Simulation summary

Task: estimate the r2SCAN + Boltzmann transport result for OsSi (Pm-3m) (remark: this method missed its lab check).
Answer: ρ$_{ph}$(295 K) 4.51 μΩ cm, ρ$_{ph}$(373 K) 5.79 μΩ cm and ρ$_{ph}$(673 K) 10.4 μΩ cm